First-principles data

With r²SCAN, we obtain for monoclinic Ni₂ZnB (C2/m, #12) a ΔHf of -0.28 eV/atom.
Calculations on monoclinic Bi₃PTe₂ (C2/c, #15) with r2SCAN+rVV10 yield a ΔHf of 0.01 eV/atom.
Calculations on orthorhombic platinum digermanide (Pnnm, #58) with r²SCAN yield a ΔHf of -0.32 eV/atom.
With vdW-DF-cx, we obtain for Y2N (P-3m1) a ΔHf of -1.20 eV/atom.
Calculations on WSeS (P-3m1) with r2SCAN+rVV10 yield a ΔHf of -0.75 eV/atom.
With r²SCAN, we obtain for tetragonal Sc₂BiO (P4/nmm, #129) a ΔHf of -1.63 eV/atom.
Calculations on monoclinic AgPS₃ (C2/m, #12) with r²SCAN yield a ΔHf of -0.24 eV/atom.
Calculations on Sc2SeS2 (Fddd) with HSE06 yield a ΔHf of -2.08 eV/atom.